First-principles data

[HSE06] trigonal C8 Si5 Ti3 (space group P3m1, trigonal), fixed Zr3Si5C8 cell: calculated electronic band gap = 1.60 eV
[LDA] tetragonal O1 S1 Sb1 (space group I4/mmm, tetragonal): D(E) averaged from about 0.2 eV below to about 0.2 eV above E_F = 0.113 states/eV per atom